r²SCAN with HSE06 band edges run on Sn/InAs (100) Schottky junction (remark: this method failed a lab check: a barrier's change between two contacts on one III–V crystal; this method failed a lab check: a barrier's change between two nitrides or other such compounds on Si or Ge) finished: φBn = -0.759 eV, φBp = 1.01 eV